Computed values

We ran HSE06 on an iron–calcium defect pair (FeGa–CaGa) in GaN and found that its Eb for p-type limit, EF = Ev (positive if bound) is 0.44 eV, its Eb for EF = Ev + Eg/2 (positive if bound) is 0.11 eV, its Eb for n-type limit, EF = Ec (positive if bound) is -0.33 eV and its Eb for neutral defects (positive if bound) is 0.38 eV.
We ran r2SCAN with HSE06 band edges on a tin-on-copper antisite (SnCu) in stannite Cu2CdSnS4 (at the chemical potential limit most favorable to the defect) (remark: further charges may be stable) and found that its formation energy (EF = Eg/2) is 1.52 eV.
When a vacant indium site (VIn) in In2MoO4(TeO3)2 in P21/c (4e (0.18, 0.74, 0.13), under optimal growth conditions for forming this defect) is calculated with r2SCAN+rVV10 with HSE06 band edges, the defect formation energy at the valence band maximum (q = +1) is 1.73 eV, the defect formation energy at the valence band maximum (q = 0) is 4.13 eV, the defect formation energy at the valence band maximum (q = -1) is 5.14 eV and the defect formation energy at the valence band maximum (q = -3) is 8.80 eV.
When a Nb5Mn4P4(100) slab in I4/m (half a plane of Nb termination above half a plane of P, half a plane of Nb and Nb) is calculated with r²SCAN, the scalar surface stress ½ Tr f (positive if tensile) is 0.8 N/m.
We ran HSE06 on a vacancy–silicon defect pair (VHf–SiHf) in HfZrO4 in Pc (ordered alloy structure) (remark: the host may rearrange around Si_Hf–v_Hf(0)) and found that its total magnetic moment in charge state 0 is 0 μ_B.
When F on Se's site in GeSiSe3 in C2/m (site 4i at 0.31 0 0.12) is calculated with r2SCAN+rVV10 with HSE06 band edges, the number of unpaired electrons (q = +1) is 0.00, the number of unpaired electrons (q = 0) is 1 and the number of unpaired electrons (q = -1) is 0.00.
We ran r2SCAN+rVV10 on C in P6/mmm and found that its relaxation strain of the exfoliated layer is 0.0 %, its bulk interlayer spacing is 3.55 Å and its shortest interlayer contact distance d_min is 3.55 Å.
When a vacant cesium site (VCs) in Cs2Ba3Cu2Sb2S10 in C2/m (at the chemical potential limit most favorable to the defect) is calculated with r2SCAN+rVV10 with HSE06 band edges (remark: further charges may be stable), the defect formation energy at the valence band maximum (q = -1) is 1.34 eV.
When a half-Heusler DyPtSb(100) slab (DySb termination above Pt, from the bulk band edges) is calculated with r²SCAN (remark: 4f levels left out), the ionization energy is 3.5 eV.
When interstitial bromine (Br_i) diffusion in Ge (+1 charge state) is calculated with r²SCAN (remark: not checked against measurements), the migration energy Em for 3D transport is 1.66 eV.
When an Er2Rh3Si(01-12) slab in R-3m (Er termination above 2 Rh and, on the other side, RhSi termination above Er) is calculated with r²SCAN, the average surface formation energy is 1.70 J/m² and the isotropic part of the mean tensile surface stress is 2.5 N/m.
We ran r2SCAN+U+rVV10 on MnGaBrCl4 in C2/m and found that its computed 1L band gap is 3.79 eV and its computed Eg,dir (monolayer) is 3.82 eV.